Simulation summary

With DFT-PBE, we obtain for HfGeSi₄N₈ (space group I-4) (remark: doubtful: the cell and its end members may not have kept one structure) a mixing enthalpy with respect to I-42d GeSi₂N₄ and I-42d HfSi₂N₄ of 53.66 meV/atom.